DFT results

Task: estimate the HSE06 result for orthorhombic NbNiSi3 (space group Cmmm, No. 65).
Answer: atomic volume 14 Å³/atom